Simulation summary

Crystal  Symmetry  Case  Method  Remark  Mean lattice thermal conductivity at 600 K by the Boltzmann equation in r2SCAN, with one element's mass changed [W/(m K)]  Lattice thermal conductivity in its best direction at 600 K by the Boltzmann equation in r2SCAN, with one element's mass changed [W/(m K)]  Lattice thermal conductivity in its worst direction at 600 K by the Boltzmann equation in r2SCAN, with one element's mass changed [W/(m K)]  Ratio of the best direction's lattice thermal conductivity to the worst's at 600 K by the Boltzmann equation in r2SCAN, with one element's mass changed  Mean lattice thermal conductivity with one isotope of each element at 600 K by the Boltzmann equation in r2SCAN, with one element's mass changed [W/(m K)]  Lattice thermal conductivity along a at 600 K by the Boltzmann equation in r2SCAN, with one element's mass changed [W/(m K)]
La2SiP  No. 63  temperature: 600, mass of: La, mass: 30.0  Boltzmann equation in r²SCAN, with La's mass set to 30  without scattering by electrons; metallic, and in good metals electrons carry most of the heat; the lattice part leaves out scattering by electrons, so may be too high  8.00  10.71  2.89  3.71  8.02  10.71